r2SCAN, from the Fermi surface gives SrMgIn₃ in I-4m2, No. 119 an average unscreened plasma frequency of 4.27 eV. r2SCAN+rVV10 predicts that Rh2InAs in P21 has a formation energy of -0.43 eV atom⁻¹. DD-r2SCANH with spin-orbit coupling gives Tl₂Ti₄O₉ in C2/m, No. 12 a DD-r2SCANH minimum direct gap minus fundamental gap of 0.12 eV. r2SCAN, for the best-conducting or the mean polarisation predicts that hexagonal W₂N₃ (remark: above a zero of ε1 at 1.01 eV that is too damped to count) has an energy of the lowest-lying plasmon mode for the most conducting or the mean polarization of 16.07 eV. r2SCAN+rVV10 predicts that K₂BaSnTe₄ in I-42m, No. 121 has a bulk modulus B of 20 GPa. HSE06, with r2SCAN's spin-orbit correction predicts that Ga₆Se₇ in P2₁/m, No. 11 has a calculated energy gap of the photodiode's absorbing layer of 1.28 eV. G0W0 with the Bethe-Salpeter equation (from r2SCAN) gives Te₄O₉ in R-3, No. 148 (remark: estimated for the indirect exciton, with the direct one at 3.83 eV) a calculated optical gap E_opt from G_0W_0 plus the Bethe-Salpeter equation of 3.66 eV. r²SCAN predicts that the (310) surface of Y4ZrN5 in I4/m has a surface energy γ of 1.22 J/m^2. r2SCANh predicts that Sc2W3O12 in Pbcn has a formation energy of -2.78 eV atom⁻¹. In experiments on it, the formation enthalpy is -4657 kJ/mol, or -2.839 eV/atom. r²SCAN predicts that a (102)-oriented NbCoB₂ surface in Pnma, No. 62 has a surface energy γ of 3.26 J/m^2. r²SCAN predicts that Cd₂In₂O₅ in R3m, No. 160 has a formation energy of -1.50 eV atom⁻¹. r²SCAN gives a (100)-oriented spinel MgRh₂O₄ surface (remark: may be polar) a surface energy γ of 1.92 J/m^2. r²SCAN gives 4H-ZnSe in P63mc a calculated band gap of 1.88 eV. When ZnSe (phase not stated) is measured, the band gap is 2.7 eV (300 K, direct; zincblende and wurtzite not distinguished). Boltzmann equation in r2SCAN, with La's mass set to 45 predicts that La₂InTe in Cmcm, No. 63 (temperature: 300, mass of: La, mass: 45.0) (remark: without scattering by electrons; metallic, and in good metals electrons carry most of the heat; the lattice part leaves out scattering by electrons, so may be too high) has a b-axis lattice thermal conductivity at 300 K (BTE, r2SCAN) with the atomic mass of one element changed of 4.22 W/(m·K) and a κ_L along c at 300 K (r2SCAN BTE, mass of one atomic species changed) of 11.05 W/(m·K). DD-r2SCANH with spin-orbit coupling gives scheelite-type YAsO₄ in I4₁/a, No. 88 a DD-r2SCANH minimum direct gap minus fundamental gap of 0.00 eV. r²SCAN predicts that Cs₂LiTbCl₆ in Fm-3m, No. 225 has a formation energy of -2.46 eV atom⁻¹. r²SCAN predicts that a (001)-oriented Fe₇Co₄Ga surface in P-1, No. 2 has a surface energy γ of 2.29 J/m^2. r2SCAN, of the electrons alone, at long wavelengths predicts that PtGeS in Pca2₁, No. 29 has a linear birefringence of 0.078 and a n of 3.975. r2SCAN+rVV10 gives Li₂BeSiS₄ in I-4, No. 82 a calculated density of 2.11 g cm⁻³, an energy above the convex hull of competing phases of -14 meV atom⁻¹ and a cohesive energy of the solid of 4.26 eV atom⁻¹. r²SCAN gives AlS in R3m (remark: without LO-TO splitting) a highest optical phonon frequency at Γ of 500 cm-1. r2SCANh, of the electrons alone, at long wavelengths predicts that NaGaTe₂ in I4/mcm, No. 140 has a linear birefringence of 0.430 and a n of 2.740. r²SCAN gives KAs in P2₁2₁2₁, No. 19 a total magnetic moment per atom of 0.00 Bohr magnetons per atom. r²SCAN gives Hf₂VAl₃ in R-3m, No. 166 a calculated density of 7.80 g cm⁻³, an energy above the convex hull of competing phases of -39 meV atom⁻¹, a cohesive energy of the solid of 5.18 eV atom⁻¹ and an electronic density of states at the Fermi level N(E_F) of 0.26 per eV per atom. r2SCAN+rVV10 predicts that CeHf₃O₈ in P-1, No. 2 has a V/N of 12.0 A^3/atom. r²SCAN predicts that ErRhIn in P-62m (remark: 4f moments left out) has a total magnetic moment per atom of 0.00 Bohr magnetons per atom. r2SCANh predicts that mullite-type Bi₂Ga₄O₉ has a total magnetic moment per atom of 0.00 Bohr magnetons per atom. HSE gives Cu₂CdSnTeSe₃ in Cm, No. 8 a total magnetic moment per atom of 0.00 Bohr magnetons per atom. r²SCAN gives CuCd₂GaS₄ in Cm, No. 8 a calculated E_g (direct) of 0.28 eV. r2SCAN with independent particles and HSE06's gap, at 589 nm predicts that KMgH3 in Pm-3m has a double refraction at 589 nm (if that is longer than the direct-gap wavelength) of 0.000 and an index of refraction at λ = 589 nm (if hν is below the direct bandgap) of 1.81. r2SCAN+rVV10 gives BaBi₂ in Cmcm, No. 63 a calculated density of 8.37 g cm⁻³, an energy above the convex hull of competing phases of 31 meV atom⁻¹, a cohesive energy of the solid of 3.23 eV atom⁻¹ and an electronic density of states at the Fermi level N(E_F) of 0.24 per eV per atom. r2SCAN+rVV10 gives the (310) surface of NaPb4S5 in I4/m a surface energy γ of 0.39 J/m^2. r²SCAN gives MgCdSn2As4 in I-4 a G-modulus of 25 GPa and a modulus of elasticity of 66 GPa.